Computed values

We ran HSE06 on a nearest-neighbor Zr(Y)–F(O) pair in bixbyite Y2O3 (charge -1, spin 1/2, on the Y site with 6 O at a mean 2.28 Å, about C1 symmetry, nucleus: Y with 6 O at 2.23 to 2.36 Å, 3.76 Å from the atom with the most spin) (remark: hardly checked against measurements for such a metal; the orbital term is left out, and may be large; the isotropic part lacks core polarization) and found that its ⁸⁹Y Fermi contact coupling a_iso is -17.8 MHz and its anisotropic ⁸⁹Y hyperfine parameter b (A∥ = a + 2b) is -2.48 MHz.